compound; system; method; remark; result
bare W(110) surface; "reaction [C7H5O]* + MoCl5 → Cl* + [C7H5O]MoCl4* at a full inhibitor layer of benzaldehyde (bound by benzaldehyde → C7H5O* + ½ H2; 2.0 per nm²), 1.48 nm² supercell, gas pressure 10 Pa"; transition-state theory on rev-vdW-DF2//r2SCAN+rVV10; "not checked against measurements; the product can fall back, so it assumes a further step that takes 1 s; with estimated vibrations"; "log10(r_net / s⁻¹) per site at 250 °C, competing reactions neglected 1.7; log10(r_net / s⁻¹) per site at 400 °C, competing reactions neglected -0.2; log10(r_net / s⁻¹) per site at 550 °C, competing reactions neglected -2.7"
amorphous-phase ZrF4; top Zr atom (originally bonded to 6 F) carrying 1 hfac (the surface has 1 F fewer), periodic surface cell, 1.39 nm² in area; r2SCAN+rVV10; one site of one small amorphous model; "Bader net atomic charge (NAC) of Zr 2.86 e; Σq_Bader over the ligands -0.65 e; outward shift of the Zr atom 0.20 Å; shortest bond length between the Zr atom and the surface 2.15 Å; number of unbroken bonds between the Zr atom and the surface 5"
Rh(111) with adsorbed HCl and no other surface species or termination layer; coverage 1.01 per nm², reacted: split into Cl (on Rh) and H (on Rh), 1 Cl-H bond opened; rev-vdW-DF2; "the same calculation in r2SCAN+rVV10 missed its lab check; other products may be lower"; energy of reactive adsorption from the gas phase, negative for exothermic adsorption -1.83 eV
interstitial H near the interface of Al2O3 on GaN(0001); 0.8 Å into the GaN from interface 2, the N face, (000-1), of GaN against Al2O3, bonded to 1 N at charge +1, bonded to 3 Al at charge -1; TASK; "one site in one model; the H stays a proton, with its electrons on the stack's own atoms; its depth differs with its charge; the same calculation in HSE06 missed its lab check"; effective Hubbard correlation energy U of the defect at charge 0 -3.66 eV